monoclinic gallium sesquioxide, P dopant on an O site (P_O), charge +1, at a 3-fold site of O, Cs symmetry
functional: r²SCAN
P–O bond length at the defect: 1.740 Å
net spin magnetic moment: 0 μ_B

sinoite (disilicon dinitride oxide), P dopant on a Si site (P_Si), charge -1, C1 symmetry
functional: r²SCAN
P–O bond length at the defect: 1.605 Å
net spin magnetic moment: 0 μ_B